1. monoclinic Ag2P3 (C2/m): r2SCAN ⟨q_Bader⟩(Ag) 0.18 e, ⟨q_Bader⟩(P) -0.12 e
2. monoclinic Ca4RhN (C2/c): r2SCAN σ_abs/V for a small spherical nanoparticle in water at λ = 400–700 nm 26 μm²/μm³, σ_abs/V for a small spherical nanoparticle in water at λ = 700–1350 nm 12 μm²/μm³
3. monoclinic NiIr2 (C2/m), Mössbauer signal from 193Ir nuclei: r2SCAN mean isomer shift δ with respect to metallic iridium 0.40 mm/s
4. tetragonal Mg3HfIn4 (I4/mmm): r2SCAN spectral width of the hyperbolic regime 0.00 eV, average interband ε₂ between 800 and 2500 nm 55
5. monoclinic K3La2YSe6 (C2/m): r2SCAN+rVV10 electric field gradient (EFG) Vzz at lanthanum nuclei 4.31 ×10²¹ V/m², EFG asymmetry parameter η at the La site 0.01, magnitude of CQ(La) 21.4 MHz, highest nuclear quadrupole resonance frequency of lanthanum 4.60 MHz, electric field gradient (EFG) Vzz at yttrium nuclei 0.88 ×10²¹ V/m², EFG asymmetry parameter η at the Y site 0.08
6. Ni9Zn2Ga (P4/mmm): r2SCAN stiffness coefficient c11 252 GPa, stiffness coefficient c12 169 GPa, stiffness coefficient c13 169 GPa, stiffness coefficient c33 251 GPa, stiffness coefficient c44 127 GPa, stiffness coefficient c66 126 GPa
7. CsTlZnF4 (P21/m): r2SCAN VB1–VB2 splitting 0.05 eV
8. MnIrGe2 (C2/m): r2SCAN shortest Mn–Ge bond length 2.48 angstrom, shortest Ir–Ge bond length 2.55 angstrom